freestanding anatase (I41/amd) TiO2 (101) slab with 6 cation layers, 2×1 cell, bare, 1 Hf_Ti per 39 Å² cell, dopants in the outermost cation layer / LDA on r2SCAN+rVV10 geometries (remark: the same calculation in r2SCAN+rVV10 missed its lab check) / segregation energy from the film's middle (negative if favorable) -0.082 eV per Hf
free-standing GeO2(110) thin film (rutile, P42/mnm, 6 cation layers), 2×1, bare, 1 Hf for Ge per cell (36 Å²), dopants in the cation layer just beneath the outermost one / r2SCAN on r2SCAN+rVV10 geometries (remark: the same calculation in r2SCAN+rVV10 missed its lab check) / segregation energy from the film's middle (negative if favorable) -0.185 eV per Hf